At the r2SCAN ΔSCF on r2SCAN+rVV10 geometries level, a surface W atom (bonded to 10 W, and to O of the adsorbate; 0.1 Å above the adsorbate-free surface's top heavy atom) beside intact adsorbed MeOH on clean W(110) surface (coverage 0.88 per nm²) (remark: its lab check passed, but had no case like this) shows a core-level W 4f7/2 binding energy (from the Fermi level, calibrated to one measured line) of 31.41 eV, a core-level W 4f7/2 binding-energy shift (relative to the substrate's own line) of 0.02 eV, an initial-state part of the W 4f7/2 shift (relative to the substrate's own line) of 0.19 eV and a final-state (screening) part of the W 4f7/2 shift (relative to the substrate's own line) of -0.17 eV.